First-principles data

Ti3Mg2 (space group R-3m)
functional: r2SCAN meta-GGA
lattice constant a: 4.743 Å
lattice constant c: 14.54 Å
density: 3.382 g/cm³
mean distance to the nearest neighbour: 2.864 Å
shortest distance from Ti to its first shell of neighbours: 2.869 Å
longest distance from Ti to its first shell of neighbours: 2.970 Å

EuPdZnAl2 (space group Fmm2)
functional: GGA-PBEsol
lattice constant a: 5.893 Å
lattice constant b: 5.907 Å
lattice constant c: 10.95 Å
density: 6.584 g/cm³
mean distance to the nearest neighbour: 2.635 Å
mean distance from Pd to its 5 nearest neighbours: 2.503 Å

Cs3Au2I (space group Immm), uniaxially strained by -1% along [001]
functional: HSE06 hybrid DFT
lattice constant a: 5.390 Å
lattice constant b: 7.622 Å
lattice constant c: 15.95 Å
density: 4.662 g/cm³
mean distance to the nearest neighbour: 3.744 Å
shortest distance from Cs to its first shell of neighbours: 3.721 Å

YWN3 (space group Pm)
functional: GGA-PBEsol
lattice constant a: 4.004 Å
lattice constant b: 3.607 Å
lattice constant c: 5.534 Å
density: 6.993 g/cm³
mean distance to the nearest neighbour: 1.947 Å
β of the conventional cell: 110.8 °

Pb3Sn2S4Se (space group R3m), (0001) in-plane biaxial strain of +1.6%
functional: r2SCAN meta-GGA
lattice constant a: 4.270 Å
density: 6.627 g/cm³
shortest distance from S to its first shell of neighbours: 2.931 Å
longest distance from S to its first shell of neighbours: 3.012 Å
strain normal to the (0001) plane: -1.506 %

Al4NAs3 (space group Amm2), (001) in-plane biaxial strain of +0.5%
functional: r2SCAN meta-GGA
lattice constant a: 3.802 Å
lattice constant b: 7.642 Å
lattice constant c: 10.60 Å
density: 3.737 g/cm³
mean distance to the nearest neighbour: 2.191 Å
shortest distance from N to its first shell of neighbours: 1.973 Å

WOCl4 (tungsten oxytetrachloride) (space group I4)
functional: r2SCAN+rVV10
lattice constant a: 8.429 Å
lattice constant c: 3.901 Å
density: 4.093 g/cm³
mean distance to the nearest neighbour: 2.105 Å
shortest distance from Cl to its first shell of neighbours: 2.292 Å
longest distance from Cl to its first shell of neighbours: 2.292 Å
lab value: a = 8.463, c = 3.989 Å (tetragonal, X-ray powder diffraction), density = 3.95 g/cm³ (tetragonal)

ordered In0.5Ga0.5P0.5Sb0.5 (space group R3m), uniaxially strained by +1.2% along [0001]
functional: r2SCAN meta-GGA
lattice constant a: 4.242 Å
lattice constant c: 42.46 Å
density: 5.079 g/cm³
mean distance to the nearest neighbour: 2.583 Å
shortest distance from Ga to its first shell of neighbours: 2.540 Å
longest distance from Ga to its first shell of neighbours: 2.682 Å

NaYSeTe (space group I212121), (001) in-plane biaxial strain of -1.6%
functional: r2SCAN meta-GGA
lattice constant a: 7.383 Å
lattice constant b: 7.438 Å
lattice constant c: 10.10 Å
density: 3.813 g/cm³
mean distance to the nearest neighbour: 2.822 Å
shortest distance from Te to its first shell of neighbours: 2.951 Å

Sr2Au (space group I4/mmm)
functional: r2SCAN meta-GGA
lattice constant a: 3.878 Å
lattice constant c: 14.33 Å
density: 5.738 g/cm³
mean distance to the nearest neighbour: 3.288 Å

SeTe2 (space group P1), (001) in-plane biaxial strain of +1%
functional: HSE06+D3
lattice constant a: 4.566 Å
lattice constant b: 7.177 Å
lattice constant c: 7.102 Å
density: 5.562 g/cm³
mean distance to the nearest neighbour: 2.613 Å
shortest distance from Se to its first shell of neighbours: 2.576 Å

K2ThPbSeS3 (space group Pm)
functional: r2SCAN meta-GGA
lattice constant a: 7.458 Å
lattice constant b: 4.296 Å
lattice constant c: 7.764 Å
density: 4.873 g/cm³
mean distance to the nearest neighbour: 2.937 Å
β of the conventional cell: 108.4 °

KLi2SbSe3S (space group Cm)
functional: GGA-PBEsol
lattice constant a: 8.617 Å
lattice constant b: 9.819 Å
lattice constant c: 6.460 Å
density: 3.575 g/cm³
mean distance to the nearest neighbour: 2.544 Å
β of the conventional cell: 131.1 °

MgZnO2 (space group P-4m2), -1.5% biaxial strain in the (001) plane
functional: r2SCAN meta-GGA
lattice constant a: 3.182 Å
lattice constant c: 9.269 Å
density: 4.307 g/cm³
mean distance to the nearest neighbour: 1.963 Å
shortest distance from Zn to its first shell of neighbours: 1.971 Å
longest distance from Zn to its first shell of neighbours: 1.977 Å

α-quartz SiO2 (space group P3221)
functional: r2SCAN meta-GGA
lattice constant a: 4.921 Å
lattice constant c: 5.417 Å
density: 2.635 g/cm³
mean distance to the nearest neighbour: 1.612 Å
shortest distance from Si to its first shell of neighbours: 1.612 Å
longest distance from Si to its first shell of neighbours: 1.616 Å
lab value: a = 4.91, c = 5.41 Å (quartz, powder, natural mineral in iron ore, XRD Rietveld refinement), density = 2.65 g/cm³ (α-quartz (low quartz))

SrYIr4 (space group F-43m)
functional: GGA-PBEsol
lattice constant a: 7.562 Å
density: 14.52 g/cm³
mean distance to the nearest neighbour: 2.826 Å

NbO (space group Pm-3m), -0.5% uniaxial strain along [111]
functional: r2SCAN meta-GGA
lattice constant a: 4.215 Å
density: 7.243 g/cm³
mean distance to the nearest neighbour: 2.108 Å
shortest distance from O to its first shell of neighbours: 2.108 Å
longest distance from O to its first shell of neighbours: 2.108 Å
mean transverse strain: 0.150 %
lab value: unstrained NbO (Pm-3m): a = 4.21 Å (X-ray diffraction); unstrained NbO (cubic, Pm-3m): density = 7.3 g/cm³ (theoretical density)

Hf2CrN (space group P-3m1)
functional: GGA-PBEsol
lattice constant a: 3.111 Å
lattice constant c: 13.96 Å
density: 12.01 g/cm³
mean distance to the nearest neighbour: 2.380 Å

AlSiCN (space group P3m1)
functional: r2SCAN meta-GGA
lattice constant a: 3.089 Å
lattice constant c: 5.020 Å
density: 3.245 g/cm³
mean distance to the nearest neighbour: 1.846 Å
shortest distance from Al to its first shell of neighbours: 1.898 Å
longest distance from Al to its first shell of neighbours: 2.002 Å

WNi6Zn (space group P4/mmm), (001) in-plane biaxial strain of +1%
functional: r2SCAN meta-GGA
lattice constant a: 3.610 Å
lattice constant c: 6.973 Å
density: 10.99 g/cm³
mean distance to the nearest neighbour: 2.505 Å
shortest distance from Ni to its first shell of neighbours: 2.500 Å
longest distance from Ni to its first shell of neighbours: 2.553 Å

BiCuSeO (space group P4/nmm), (001) in-plane biaxial strain of +1.5%
functional: GGA-PBEsol
lattice constant a: 3.954 Å
lattice constant c: 8.714 Å
density: 8.958 g/cm³
mean distance to the nearest neighbour: 2.409 Å
shortest distance from O to its first shell of neighbours: 2.333 Å
longest distance from O to its first shell of neighbours: 2.333 Å
lab value: unstrained BiCuSeO (P4/nmm): a = 3.921, c = 8.913 Å (298 K), density = 8.9 g/cm³ (298 K, theoretical density from unit cell)

ordered Sn0.5Ge0.5Se0.5Te0.5 (space group Pmn21)
functional: rVV10
lattice constant a: 4.253 Å
lattice constant b: 11.96 Å
lattice constant c: 4.614 Å
density: 5.634 g/cm³
mean distance to the nearest neighbour: 2.800 Å

NiSiP2 (space group C2)
functional: r2SCAN meta-GGA
lattice constant a: 4.921 Å
lattice constant b: 4.924 Å
lattice constant c: 5.510 Å
density: 3.700 g/cm³
mean distance to the nearest neighbour: 2.205 Å
mean distance from Ni to its 4 nearest neighbours: 2.190 Å

hexagonal Gd2O3 (space group P-3m1)
functional: GGA-PBEsol
lattice constant a: 3.702 Å
lattice constant c: 5.835 Å
density: 8.691 g/cm³
mean distance to the nearest neighbour: 2.297 Å
shortest distance from Gd to its first shell of neighbours: 2.227 Å
longest distance from Gd to its first shell of neighbours: 2.580 Å
lab value: Gd2O3 (Ia-3): density = 7630 kg/m³

Ge2S3 (space group R-3)
functional: r2SCAN+rVV10
lattice constant a: 6.089 Å
lattice constant c: 19.85 Å
density: 3.774 g/cm³
mean distance to the nearest neighbour: 2.402 Å
shortest distance from S to its first shell of neighbours: 2.393 Å
longest distance from S to its first shell of neighbours: 2.440 Å

Li3Ag2AuAt6 (space group P31m)
functional: r2SCAN meta-GGA
lattice constant a: 8.233 Å
lattice constant c: 7.629 Å
density: 6.280 g/cm³
mean distance to the nearest neighbour: 2.882 Å

WCoPt (space group Imm2), uniaxially strained by +1% along [010]
functional: r2SCAN meta-GGA
lattice constant a: 2.694 Å
lattice constant b: 3.740 Å
lattice constant c: 8.141 Å
density: 17.73 g/cm³
mean distance to the nearest neighbour: 2.618 Å
shortest distance from Pt to its first shell of neighbours: 2.628 Å

ordered Cd0.5Hg0.5BiAs (space group Pm)
functional: GGA-PBEsol
lattice constant a: 5.381 Å
lattice constant b: 4.068 Å
lattice constant c: 7.091 Å
density: 9.423 g/cm³
mean distance to the nearest neighbour: 2.840 Å
β of the conventional cell: 90.51 °

MnFe2Rh (space group I4/mmm)
functional: GGA-PBEsol
remark: doubtful: the run may have ended in a false, metastable or unconverged electronic or spin state
lattice constant a: 3.539 Å
lattice constant c: 6.994 Å
density: 10.22 g/cm³
mean distance to the nearest neighbour: 2.488 Å

kesterite CZTSe (space group I-4), under 6 GPa pressure
functional: r2SCAN meta-GGA
lattice constant a: 5.553 Å
lattice constant c: 11.09 Å
density: 6.087 g/cm³
mean distance to the nearest neighbour: 2.376 Å
shortest distance from Sn to its first shell of neighbours: 2.533 Å
longest distance from Sn to its first shell of neighbours: 2.533 Å
lab value: Cu2ZnSnSe4 (tetragonal, I-4) at ambient pressure: a = 5.693, c = 11.33 Å, density = 5.689 g/cm³

CoNi3Cu2Sn2 (space group Fmmm), under 3 GPa pressure
functional: r2SCAN meta-GGA
lattice constant a: 7.043 Å
lattice constant b: 7.557 Å
lattice constant c: 7.607 Å
density: 9.835 g/cm³
mean distance to the nearest neighbour: 2.583 Å
shortest distance from Ni to its first shell of neighbours: 2.583 Å

ordered TiSi0.5Ge0.5 (space group Amm2)
functional: r2SCAN meta-GGA
lattice constant a: 3.630 Å
lattice constant b: 3.567 Å
lattice constant c: 9.471 Å
density: 5.320 g/cm³
mean distance to the nearest neighbour: 2.506 Å